DFT results

| Crystal | Symmetry | Case | Theory | Remark | Result |
|---|---|---|---|---|---|
| BaCu2SnS4 | P3121 | (10-14) surface | r²SCAN+rVV10 | - | surface energy 0.65 J/m2 |
| MgBe2Te3 (magnesium beryllium telluride) | Cc, monoclinic | temperature: 300 | Boltzmann equation in the hybrid HSE06 | - | mean lattice thermal conductivity at 300 K by the Boltzmann equation in HSE06 16.15 W/(m K); lattice thermal conductivity in its worst direction at 300 K by the Boltzmann equation in HSE06 15.36 W/(m K); ratio of the best direction's lattice thermal conductivity to the worst's at 300 K by the Boltzmann equation in HSE06 1.09; mean width of the phonons, as a share of their frequency, at 300 K by the Boltzmann equation in HSE06 0.50 %; share of the lattice thermal conductivity that is tunnelling between modes at 300 K by the Boltzmann equation in HSE06 0.69 % |
| Hf-Ta-Ni compound HfTaNi6 | P-6m2, hexagonal | (30-31)-oriented surface, spin-paired calculation | r2SCAN | - | surface energy 2.57 J/m2 |
| Li2BaSnTe4 (lithium barium tin telluride) | I-42m, tetragonal | - | r²SCAN+rVV10 | - | bulk modulus 28 GPa |
| Th3Cu4Si4 (thorium copper silicide) | Immm, orthorhombic | - | r2SCAN | - | volume 18.4 Å³/atom |
| Cu2Ni3Se8 | C2/m | - | PBEsol | - | energy of formation -0.24 eV/atom |
| Na2ZnSnS4 (sodium zinc tin sulfide) | I-4, tetragonal | - | r2SCAN | - | net moment 0.00 μB/atom |
| Zr8Sn4CN3 | P-3m1, trigonal | - | PBEsol | - | net moment 0.00 μB/atom |
| SrZn2N2 (strontium zinc nitride) | P-3m1, trigonal | (01-11)-oriented surface | r2SCAN | - | surface energy 0.94 J/m2 |
| In2Ta3Cl9 | C2/m | (010) surface | r2SCAN | - | surface energy 0.12 J/m2 |
| RbHf2Se6 (rubidium hafnium selenide) | Immm, orthorhombic | wavelength: 633, thickness: 10 | r²SCAN+rVV10, for the best-conducting or the mean polarisation | above a zero of ε1 at 2.74 eV that is too damped to count | energy of the lowest plasmon for the best-conducting or the mean polarisation 14.62 eV |
| antimony oxysulfide (Sb2OS2) | P4/nmm, tetragonal | - | HSE06+D3 | - | energy of formation -0.58 eV/atom |